DFT results

With PBEsol ΔSCF on r²SCAN+rVV10 geometries, we obtain for a Si atom (in Cl4Si2; bonded to 3 Cl and Si) of the adsorbed product of the step O-H* + O-Si(SiCl3)Cl2* → (O)2Si(SiCl3)Cl* + HCl (earlier: Si2Cl6 binds at O-H and loses Cl as HCl; SiCl3 = trichlorosilyl) on hydroxylated α-Al$_{2}$O$_{3}$(0001) surface with 15.3 bridging OH groups per nm² (θ = 0.73 nm⁻²) (remark: not checked against measurements; the product may have lower forms) a core-level Si 2p3/2 binding-energy shift (relative to Si bonded to 3 Cl and Si in gaseous Si2Cl6) of -2.15 eV. With HSE06 ΔSCF on r²SCAN+rVV10 geometries, we obtain for a Si atom (in a molecule with no bond to the surface; bonded to 3 H and N) of intact adsorbed SiH3(NMe2) on (101) surface of α-cristobalite SiO$_{2}$ with a single-silanol density of 4.9 nm⁻² (θ = 0.61 nm⁻²) (remark: not checked against measurements) a core-level Si 2p3/2 binding-energy shift (relative to Si bonded to 3 H and N in gaseous SiH3(NMe2)) of 0.13 eV. Calculations on a Si atom (bonded to O and 3 C) of intact adsorbed SiMe3(OMe) on bare cubic TaN(100), distorted (coverage 0.65 per nm²) with r²SCAN ΔSCF on r²SCAN+rVV10 geometries (remark: not checked against measurements; the thin slab distorts; the surface is metastable, as it has a lower form; the slab is probably too thin, so it may be 0.4 eV off; at best metastable, as a reacted form is lower; the hole is probably overscreened in this small cell) yield a core-level Si 2p3/2 binding-energy shift (relative to Si bonded to O and 3 C in gaseous SiMe3(OMe), after adding the adsorbate-free surface's work function) of -0.16 eV and a final-state (screening) part of the Si 2p3/2 shift (relative to Si bonded to O and 3 C in gaseous SiMe3(OMe), after adding the adsorbate-free surface's work function) of -1.78 eV. Calculations on a Si atom (in H8NSi3; bonded to 2 H and N, and to O of the surface) of reacted trisilylamine (split into H8NSi3 (on Ga and O) and H (on Ga)) on beta-Ga$_{2}$O$_{3}$ (010) (clean surface) (θ = 0.73 nm⁻²) with PBEsol ΔSCF on r²SCAN+rVV10 geometries (remark: not checked against measurements; the surface is metastable, as it has a lower form; other products may be lower) yield a core-level Si 2p3/2 binding-energy shift (relative to Si bonded to 3 H and N in gaseous SiH3(NSi2H6)) of 0.65 eV. Calculations on a Si atom (in SiH2; bonded to 2 H, and to 2 O of the surface) of the adsorbed product of the step O-H* + O-SiH2Cl* → (O)2SiH2* + HCl (earlier: SiH2Cl2 binds at O-H and loses Cl as HCl) on Si(100)-2×1 surface saturated with H–Si–Si–OH dimers, all oriented the same way within a row (θ = 0.85 nm⁻²) with r²SCAN ΔSCF on r²SCAN+rVV10 geometries (remark: not checked against measurements; the surface is metastable, as it has a lower form; the product may have lower forms) yield a core-level Si 2p3/2 binding-energy shift (relative to Si bonded to 2 H and 2 Cl in gaseous SiH2Cl2) of -2.45 eV, an initial-state part of the Si 2p3/2 shift (relative to Si bonded to 2 H and 2 Cl in gaseous SiH2Cl2) of -1.14 eV and a final-state (screening) part of the Si 2p3/2 shift (relative to Si bonded to 2 H and 2 Cl in gaseous SiH2Cl2) of -1.31 eV. With PBEsol ΔSCF on r²SCAN+rVV10 geometries, we obtain for a Si atom (in H7NSi3; bonded to 2 H and N, and to O of the surface; one of 2 alike) of reacted trisilylamine (split into H8NSi3 (on Hf and O) and H (on Hf)) on bare, unpassivated (001) surface of the monoclinic polymorph of HfO$_{2}$ (θ = 0.95 nm⁻²) (remark: not checked against measurements; the surface is metastable, as it has a lower form; other products may be lower) a core-level Si 2p3/2 binding-energy shift (relative to Si bonded to 3 H and N in gaseous SiH3(NSi2H6)) of -0.27 eV. Calculations on a Si atom (in H8NSi3; bonded to 3 H and N) of reacted trisilylamine (split into H8NSi3 (on Cu) and H (on Cu)) on pristine copper (100) substrate (θ = 0.99 nm⁻²) with RPBE ΔSCF on r²SCAN+rVV10 geometries (remark: not checked against measurements; other products may be lower) yield a core-level Si 2p3/2 binding-energy shift (relative to Si bonded to 3 H and N in gaseous SiH3(NSi2H6), after adding the adsorbate-free surface's work function) of -1.65 eV. Calculations on a Si atom (in Cl5Si2; bonded to 3 Cl and Si) of the adsorbed product of the step O-H* + Si2Cl6 → O-Si(SiCl3)Cl2* + HCl (SiCl3 = trichlorosilyl) on OH/H-terminated GaAs(110) (one OH on each top-layer Ga, one H on each top-layer As) (θ = 0.74 nm⁻²) with r²SCAN ΔSCF on r²SCAN+rVV10 geometries (remark: not checked against measurements; the surface is metastable, as it has a lower form; the product may have lower forms) yield a core-level Si 2p3/2 binding-energy shift (relative to Si bonded to 3 Cl and Si in gaseous Si2Cl6) of -1.25 eV, an initial-state part of the Si 2p3/2 shift (relative to Si bonded to 3 Cl and Si in gaseous Si2Cl6) of -0.23 eV and a final-state (screening) part of the Si 2p3/2 shift (relative to Si bonded to 3 Cl and Si in gaseous Si2Cl6) of -1.02 eV.